| compound | symmetry | case | functional | remark | step energy per repeat unit along the edge [meV] | step line energy [meV/Å] |
|---|---|---|---|---|---|---|
| cubic Co | No. 225 | step along [011] on the (100) surface, unreconstructed, one layer high, from the vicinal (11 -1 1) surface with terraces 13.5 Å wide | LDA on rescaled PBEsol geometries | the same calculation in r2SCAN+rVV10 missed its lab check | 214 | 88.2 |